First-principles data

compound, symmetry, system, theory, result, lab value
Na₂OsIr₃B₄, "C2, #5", NSP calculation, DFT-r2SCAN, formation energy -0.25 eV per atom, -
S₈O (cyclooctasulfur monoxide), "Cm, #8", -, r2SCAN+D4, density 1.93 g/cm³; energy above competing phases 81 meV/atom, S8O (Pca21): density 2.13 g/cm³
Ni₅O₄(AsO₄)₂, "C2/m, #12", -, DFT-r2SCAN, formation energy -1.15 eV per atom, -
cubic CoSe2, Pa-3, -, PBEsol+DMFT at 600 K with a fixed double counting, "magnetic ions' share of the states at the poorer edge of the gap by DMFT, taken as 0 if there is no gap or a wide band sets it 0.0 %; mean lasting moment of the Co atoms by DMFT 0.7 μB", -
Y₂WO₆ (yttrium oxytungstate), "P2₁2₁2₁, #19", NSP calculation, DFT-r2SCAN, formation energy -3.30 eV per atom, Y2WO6 (P2/c): formation enthalpy -2929 kJ/mol
TiVGaC, "P-3m1, #164", -, DFT-r2SCAN, bulk modulus 169 GPa, -
TaNbNi2B2, Pmn21, -, DFT-PBE, density 10.32 g/cm³; energy above competing phases -5 meV/atom; cohesive energy 6.80 eV/atom; states at Fermi level 0.13 per eV per atom, -
BaSrTi₂O₆ (BST50), "P4mm, #99", -, DFT-r2SCAN, net magnetic moment 0.00 μB per atom, -